Calculated properties

formula, theory, remark, rate constant k(25 °C) per path for descent of the step by hopping [s⁻¹], rate constant k(100 °C) per path for descent of the step by hopping [s⁻¹], rate constant k(250 °C) per path for descent of the step by hopping [s⁻¹], rate constant k(400 °C) per path for descent of the step by hopping [s⁻¹]
stepped Al(100) surface with a single Mg adatom at a close-packed step, transition-state theory on PBEsol with r²SCAN+rVV10's prefactor, the same calculation in r2SCAN+rVV10 missed its lab check on barriers, 1200, 120000, 2.1e+07, 3.8e+08